First-principles data

PBEsol gives SnCdS2 (tin cadmium sulfide) (space group P-3m1, trigonal) (on the lattice of SnHgS2) a mean distance to the closest neighbouring atom of 2.833 Å and a mean distance d_avg of the 12 nearest atoms from the Cd site of 3.603 Å. PBEsol gives Pd6In2BiSb (space group P-6m2) (on the lattice of Ni6In2BiSb) an electronic density of states near the Fermi level (within about 0.2 eV) of 0.366 states/eV per atom. PBEsol gives Al3P2As (space group Immm) a calculated E_g of 0.00 eV. PBEsol predicts that V4AuAlC2 (vanadium gold aluminum carbide) (space group P-6m2, hexagonal) has an electronic density of states near the Fermi level (within about 0.2 eV) of 0.476 states/eV per atom, a Voigt–Reuss–Hill shear modulus of 121.4 GPa, a Young's modulus (Voigt–Reuss–Hill average) of 303.0 GPa, a single-crystal elastic constant C11 of 372.9 GPa, a single-crystal elastic constant C12 of 108.5 GPa and a single-crystal elastic constant C13 of 123.1 GPa. vdW-DF2 predicts that intermetallic Ti2PdNi3Al2 (space group P3m1, trigonal) (-1% uniaxial strain along [1-100]) has an electronic density of states near the Fermi level (within about 0.2 eV) of 0.746 states/eV per atom. r2SCAN gives As1 In5 N3 P1 (space group R3m, rhombohedral) (remark: doubtful) an electronic density of states near the Fermi level (within about 0.2 eV) of 0.061 states/eV per atom. PBEsol+SOC predicts that C10H14FeN4O12 (space group P-1, triclinic) (at 4 GPa) has a maximum atom-resolved spin moment of 3.668 Bohr magnetons and a largest magnitude of the atomic orbital moment μ_L of 0.093 Bohr magnetons. r2SCAN gives CaPdO3 (calcium palladium oxide) (space group P63mc, hexagonal) an atomic volume of 13.4 A^3/atom.